DFT results

Compound & Case & Method & Combined contribution of all carbon atoms to the net spin magnetisation [electrons] & Combined contribution of all chlorine atoms to the net spin magnetisation [electrons] & Combined contribution of all phosphorus atoms to the net spin magnetisation [electrons] & Combined contribution of all silicon atoms to the net spin magnetisation [electrons] \\
\hline
4H-SiC & complex formed by a P substitutional on Si and a Cl substitutional on C, 4H polytype, q = +1, S = 1/2, C(h)–Si(h) pair, ≈Cs point group & PBEsol on HSE06 geometries & 0.28 & 0.02 & 0.00 & 0.69 \\